Co$_{4}$NbNi (F$\bar{4}$3m, no. 216); HSE06 (remark: doubtful: the run may have ended in a false, metastable or unconverged electronic or spin state; without LO-TO splitting); highest optical phonon frequency at Γ 276 cm⁻¹